DFT results

Crystal & Case & Theory & Remark & Surface excess stress parallel to the cell edge of length 5.11 Å (positive values indicate tension) [N/m] & Surface stress component perpendicular to the 5.11 Å axis (positive in tension) [N/m] & Shear surface stress abs(f$_{12}$) (axis 1 along the 5.11 Å lattice vector) [N/m] \\
\hline
free-standing Hf$_{0.5}$Zr$_{0.5}$O$_2$ slab (parent phase: monoclinic P21/c, orientation: (001), cation layers: 2) & Hf and Zr in alternate planes, with 2 × (O replaced by 2 F) on each face per 27 Å² cell & r2SCAN+rVV10 & not checked against measurements & -0.13 & -0.55 & 1.19 \\